Computed values

triclinic C13H13NO6 (space group P-1) by r²SCAN+rVV10 shifted to the HSE06 gap → calculated energy difference ΔE (absorption onset minus band gap) 0.07 eV, direct optical absorption onset E_onset at 10 μm⁻¹ 3.04 eV, direct contribution to the absorption coefficient at 589 nm 0.00 per μm, η_max of an ideal 0.5 μm thick solar cell (direct transitions only) 4.1 %
C12H10Br2N2Zn (space group P-1) by r²SCAN+rVV10 shifted to the HSE06 gap → calculated energy difference ΔE (absorption onset minus band gap) 0.13 eV, direct optical absorption onset E_onset at 10 μm⁻¹ 3.05 eV, direct contribution to the absorption coefficient at 589 nm 0.00 per μm, η_max of an ideal 0.5 μm thick solar cell (direct transitions only) 4.6 %
orthorhombic LaCuMg2S4 (space group Cmcm) by r²SCAN shifted to the HSE06 gap → calculated energy difference ΔE (absorption onset minus band gap) 0.61 eV, direct optical absorption onset E_onset at 10 μm⁻¹ 3.61 eV, direct contribution to the absorption coefficient at 589 nm 0.00 per μm, η_max of an ideal 0.5 μm thick solar cell (direct transitions only) 7.4 %
LaAcAs2 (space group R-3m) by r²SCAN+rVV10 shifted to the HSE06 gap → calculated energy difference ΔE (absorption onset minus band gap) 0.38 eV, direct optical absorption onset E_onset at 10 μm⁻¹ 0.87 eV, direct contribution to the absorption coefficient at 589 nm 26 per μm, η_max of an ideal 0.5 μm thick solar cell (direct transitions only) 1.4 %
trigonal RbNiRuBr6 (space group P312) by r²SCAN+U+rVV10 shifted to the HSE06 gap → calculated energy difference ΔE (absorption onset minus band gap) 0.10 eV, direct optical absorption onset E_onset at 10 μm⁻¹ 3.25 eV, direct contribution to the absorption coefficient at 589 nm 2.1 per μm, η_max of an ideal 0.5 μm thick solar cell (direct transitions only) 14.6 %
triclinic KTlRuO4 (space group P-1) by r²SCAN+rVV10 shifted to the HSE06 gap → calculated energy difference ΔE (absorption onset minus band gap) 0.10 eV, direct optical absorption onset E_onset at 10 μm⁻¹ 2.36 eV, direct contribution to the absorption coefficient at 589 nm 0.00 per μm, η_max of an ideal 0.5 μm thick solar cell (direct transitions only) 15.3 %
monoclinic Sr2NCl3 (space group C2/m) by r²SCAN+rVV10 shifted to the HSE06 gap → calculated energy difference ΔE (absorption onset minus band gap) 0.07 eV, direct optical absorption onset E_onset at 10 μm⁻¹ 3.78 eV, direct contribution to the absorption coefficient at 589 nm 0.00 per μm, η_max of an ideal 0.5 μm thick solar cell (direct transitions only) 7.8 %
Cs2PbBr2Cl4 (space group I4/mmm) by r²SCAN+rVV10 shifted to the HSE06 gap → calculated energy difference ΔE (absorption onset minus band gap) 0.38 eV, direct optical absorption onset E_onset at 10 μm⁻¹ 2.88 eV, direct contribution to the absorption coefficient at 589 nm 0.33 per μm, η_max of an ideal 0.5 μm thick solar cell (direct transitions only) 15.7 %